First-principles data

Compound  Symmetry  Theory  Elongation of the equilibrium crystal shape  Equilibrium crystal shape (ECS) flatness  Percentage area of the main crystallographic form in the equilibrium habit [%]  Mean specific surface energy of the Wulff polyhedron [J/m2]  Formation energy of a 5-nanometer particle [eV/atom]  Wulff shape sphericity Ψ
BiCdNa  Pnma  r2SCAN+rVV10  1.04  1.08  25  0.46  -0.217  0.95